DFT results

[DFT-PBEsol] ordered AlP₀.₂₅As₀.₅Sb₀.₂₅ [P4̄m2]: elastic Debye temperature = 371.1 K